DFT results

At the r2SCAN level, an O atom (bonded to 1 In, 1 Ga and 1 Zn; 2.56 Å from the defect) at an O vacancy holding one H (charge -1; as H on metal; the missing O was bonded to 2 In, 1 Ga and 1 Zn; nearest metals Zn at 1.7 Å, Ga at 1.7 Å, In at 2.0 Å, In at 2.3 Å and Zn at 3.2 Å) in amorphous InGaZnO4 generated with a cooling rate of 3 K/ps (remark: such values missed their lab check; a learned potential made the glass; it may ionize in a larger cell; metals trap two of the electrons, and in HSE06 such forms are almost never as stable as charge +1) shows a nuclear quadrupole coupling constant C_Q of ¹⁷O of 4.89 MHz and an EFG asymmetry parameter η of 0.64.